First-principles data

Formula; Space group; System; Functional; Remark; Result
formation of SiH3SiH2SiH2* and HF* from Si3H8* and F* on the silicon-terminated HfSi(210) surface (indexed with b < c < a); -; -; harmonic transition-state theory on r²SCAN+rVV10//rev-vdW-DF2; "the same calculation in rev-vdW-DF2 missed its lab check on barriers; an adsorbate has partly split; the barrier may be too low, as DFT didn't follow the whole path"; "base-10 logarithm of the per-site forward rate constant in s⁻¹ at 200 °C and unit coverages -6.9; base-10 logarithm of the per-site forward rate constant in s⁻¹ at 300 °C and unit coverages -3.4; base-10 logarithm of the per-site forward rate constant in s⁻¹ at 400 °C and unit coverages -0.9; log10(k_rev/s⁻¹) at 300 °C, per site at unit coverages 6.6"
bare, unpassivated (-111) surface of the monoclinic polymorph of ZrO2; -; C atom (bonded to H, C and 2 Co) of intact adsorbed dicobalt hexacarbonyl tert-butylacetylene, coverage 0.75 × 10¹⁴ cm⁻²; r²SCAN ΔSCF on r²SCAN+rVV10 geometries; "its lab check passed, but had no case like this; at best metastable, as a reacted form is lower; less sure, as electrons probably drifted into a level that the hole pulls down"; C 1s core-level binding energy (CLBE, from the surface's pre-adsorption vacuum level, aligned to one measured peak) 288.69 eV
CoSi2; Fm-3m, #225; one extra Ag atom, on a Co site, having kicked out the Co atom; LAK + defect scattering theory; "not checked against measurements; less reliable, as a host atom has left its site"; specific residual resistivity (dilute limit) 16.9 μΩ cm per at.%
reaction Mo(CH2CHCH2)Cp(CO)2* + O* → Mo(CH2CHCH2)(CO)2* + cyclo[CH(O)CHCHCHCH]* on Mo(110) precovered with 4.6 O per nm²; -; surface cell area 1.75 nm²; r²SCAN+rVV10//rev-vdW-DF2; "the same calculation in rev-vdW-DF2 missed its lab check on clean surfaces' barriers; the barrier may be too low, as DFT didn't follow the whole path; DFT didn't follow the whole path"; activation barrier from reactants adsorbed at infinite separation 3.88 eV
gas-phase reaction InMe2(SiH3) → InMe2 + SiH3; -; -; a collision-limit estimate on r²SCAN-D4//PBE0-D3(BJ); not checked against measurements; "maximum possible log10 k∞ at 200 °C, k∞ in s⁻¹ -8.6; maximum possible log10 k∞ at 300 °C, k∞ in s⁻¹ -4.0; maximum possible log10 k∞ at 400 °C, k∞ in s⁻¹ -0.7"
dangling bond on twofold Hf-coordinated O with H added near the interface between amorphous HfO2 and a WS2 monolayer; -; 1.2 angstroms inside the HfO2 (amorphous) from interface 2; HSE06+D3(BJ); "one site in one model; a lower structure may be missing; not checked against measurements"; passivation reaction energy (negative if exothermic) exchanging atoms with H2 molecules at a Fermi level at mid-gap of monolayer WS2 -1.62 eV
grain boundary diffusion of Hf along the Σ3(111)[1-10] symmetric tilt boundary of fcc Cu; -; -; DFT (PBEsol); the same calculation in r2SCAN missed its lab check; "excess energy of Hf on a substitutional site over the most favorable Hf configuration there 0.00 eV; relative stability of the Hf_Cu–V_Cu pair (energy above the most stable Hf state there) 1.01 eV"
silanol-terminated SiO2 (α-cristobalite, (101) face) with 4.9 single ≡Si–OH sites per nm²; -; "Ga atom (in C6H18ClGaSbSi2; bonded to Cl and Sb, and to 2 O of the surface) of the adsorbed product of the step O-GaCl2* + Sb(SiMe3)3 → O-GaCl(Sb(SiMe3)2)* + SiMe3Cl (earlier: GaCl3 monomer binds at O-H and loses Cl as HCl), coverage 0.61 × 10¹⁴ cm⁻²"; HSE06 ΔSCF on r²SCAN+rVV10 geometries; "its lab check passed, but had no case like this; its calibration, in a metal, may not carry over; the product may have lower forms; less sure, as electrons probably drifted into a level that the hole pulls down"; Ga 2p3/2 core-level binding energy (CLBE, from the surface's pre-adsorption vacuum level, aligned to one measured peak) 1123.53 eV
silyl-transfer reaction RuOF4 + SiHCl3 → RuO(SiCl3)F3 + HF in the gas phase; -; -; PW6B95-D3(BJ)//ωB97X-D3(BJ); not checked against measurements; enthalpy of the singlet transition state relative to the separated reactants at 298 K 132.9 kJ/mol
polar orthorhombic (Pca21) Hf0.5Zr0.5O2 with La on 12.5% of the cation sites, Ti on 6.25% of the cation sites and compensating vacancies on 3.12% of the O sites; -; stress-free, one quasi-random Hf13Zr13La4Ti2O62 cell, single domain, axis 1 the long one and 3 along the polarization as counted from fluorite; DFT-LDA; "not checked against measurements; the polar phase is strongly distorted"; "elastic stiffness constant C44 62 GPa; elastic stiffness constant C55 55 GPa; elastic stiffness constant C66 79 GPa"
α-Al2O3; R-3c; N on O's site, net spin 1 μB at charge 0 and 0 μB at charge -1; r2SCAN meta-GGA; such energies were too low in their lab check; "vertical photoluminescence energy for electron capture at charge 0 3.46 eV; vertical photoionisation energy for electron release from charge state -1 6.32 eV; E_em for hole capture at q = -1 (vertical, if radiative) 0.83 eV; vertical optical ionization energy, hole to the valence band, initial charge state 0 3.69 eV"
protolysis reaction Ga(CH3)3(g) + (CH3)3CNH2(g) → Ga((CH3)3CNH)(CH3)2(g) + CH4(g); -; -; ωB97M-V//ωB97X-D3(BJ); -; "H(products) − H(reactants) at 298 K -64.6 kJ/mol; Gibbs free energy of the products relative to the reactants at 100 °C and 1 bar -49.8 kJ/mol; Gibbs free energy of the products relative to the reactants at 200 °C and 1 bar -45.8 kJ/mol; Gibbs free energy of the products relative to the reactants at 300 °C and 1 bar -41.7 kJ/mol; Gibbs free energy of the products relative to the reactants at 400 °C and 1 bar -37.5 kJ/mol"
Al-substituted ZrO2 in the monoclinic P21/c structure (12.5% of cation sites, filled layer by layer in adjacent planes normal to the polar phase's c axis) with charge-balancing vacancies on 3.12% of the O sublattice; -; Zr28Al4O62 supercell, zero stress; HSE06 hybrid DFT; "not checked against measurements; the monoclinic phase is strongly distorted"; "shortest axis of the pseudocubic unit cell 5.099 Å; intermediate pseudocubic lattice parameter 5.145 Å; longest edge of the pseudocubic cell 5.332 Å"
gaseous MoCl5(SMe); -; name: pentachloro(methanethiolato)molybdenum; binary-encounter-Bethe (BEB) theory on G0W0 levels//ωB97X-D3(BJ); "not checked against measurements; spin-contaminated"; "Maxwellian electron-impact ionization rate coefficient at T_e = 2 eV 7.2e-16 m³/s; Maxwellian electron-impact ionization rate coefficient at T_e = 3 eV 6.4e-15 m³/s; Maxwellian electron-impact ionization rate coefficient at T_e = 5 eV 4.3e-14 m³/s; Maxwellian electron-impact ionization rate coefficient at T_e = 10 eV 2.2e-13 m³/s"
amorphous In-Ga oxide (In:Ga = 3:1); -; In atom (bonded to 5 O at 2.02 to 2.26 Å), defect-free, quenched sample 6; r2SCAN meta-GGA; "such values missed their lab check, which had only other elements; a learned potential made the glass"; "indium-115 quadrupolar coupling C_Q -373 MHz; EFG asymmetry parameter η 0.74"
elementary step Al(N(CH3)2)2(EtCp)(ads) → Al(N(CH3)2)2(ads) + EtCp(ads) on NiAl(100) (Al termination); -; -; rev-vdW-DF2; "this method missed its lab check; the barrier may be far too high, as the path may not begin at the reactant's lowest pose; an earlier saddle may be higher; no saddle was found on the path"; E_a,app along the proposed path (gas-phase reactant as reference) -3.76 eV
In-Ga-Zn oxide (amorphous, 2:3:1 metal atomic ratio); -; O atom (bonded to 1 In, 1 Ga and 1 Zn at 1.83 to 2.10 Å), undefected host, quenched structure no. 5; HSE06 on r²SCAN geometries; "such values missed their lab check; a learned potential made the glass"; ¹⁷O QCC (C_Q) 4.89 MHz
dimerized Si(100) slab (2×1 reconstruction, one terminal H per dimer atom); -; "band of the C-C stretch of CH3 bonded to C (mixed with the symmetric N-C stretch of CH2 bonded to C and N; the 2nd highest in wavenumber of 3 such; one mode per cell) at the reacting site after the step Si-H* + Hf(NEt2)4 → Si-Hf(NEt2)3* + HNEt2, cell area 1.2 nm²"; DFT (PBEsol); "not checked against measurements; the product may have lower forms"; infrared intensity I_⊥ (per cell, field perpendicular to the surface plane) 0.1 km/mol
gaseous SbI; -; name: antimony monoiodide; binary-encounter-Bethe (BEB) theory on G0W0 levels//ωB97X-D3(BJ); this method missed its lab check; σ_max (total electron-impact ionization) 11.1 Å²
HfZrO4; Pc; Al on Zr's site next to C on O's site, polar orthorhombic phase, Hf and Zr in alternate (001) planes, charge 0, spin 1/2, on the O site with 1 Hf and 2 Zr at a mean 2.11 Å, about C1 symmetry, nucleus: Zr with 7 O at 2.11 to 2.29 Å, 3.09 Å from the atom with the most spin; PBEsol on HSE06 geometries; "the isotropic part is numerically unsure by about 3 MHz; the isotropic part lacks core polarization"; ⁹¹Zr isotropic hyperfine coupling constant -14.2 MHz
β-Si3N4(0001) with a mixed termination of 6.0 NH2 nm⁻² and 6.0 NH nm⁻²; -; etch step (*N)2(*NH)Si(OCH3) + H2O(g) → (*N)2(*NH)Si(OH) + CH3OH(g) (H2O replacing OCH3), 1.50 nm² surface cell; rev-vdW-DF2//r²SCAN+rVV10; "r2SCAN+rVV10 missed its lab check on barriers; a lower path may exist"; "activation energy E_a with respect to the adsorbed reactant state 2.35 eV; E_TS (relative to separated reactants) 1.86 eV; ΔE‡_rev (adsorbed products → TS) 2.66 eV"
rock-salt MgO; -; (Na_Mg–Li_Mg) defect complex, charge 0, spin 1, about C2v symmetry, nucleus: Li with 4 O at 1.96 to 2.11 Å, part of the defect, 2.4 Å from the atom with the most spin; r²SCAN on HSE06 geometries; HSE06, which gave the structure, may spread the hole too far; "a_iso(⁷Li) -3.76 MHz; anisotropic ⁷Li hyperfine constant b (A∥ = a + 2b) -0.43 MHz; C_Q(⁷Li) -0.10 MHz; ∫(ρ↑ − ρ↓) dV over the atom's Voronoi cell -0.002 electrons"
amorphous indium-gallium oxide (1:5 In:Ga); -; O atom (bonded to 1 In and 2 Ga at 1.81 to 2.11 Å), undefected host, quenched structure no. 3; HSE06 on r²SCAN geometries; "such values missed their lab check; a learned potential made the glass"; ¹⁷O QCC (C_Q) 5.23 MHz
α-PdCl2 (110); -; reaction Pd(C2H5)* + Cl* + C2H6(g) → Pd(C2H5)2* + HCl(g) at a top Pd atom (originally bonded to 4 Cl), 1.55 nm² surface cell; RPBE//r²SCAN+rVV10; "not checked against measurements; a state may be metastable"; reaction energy of the ligand's uptake 1.60 eV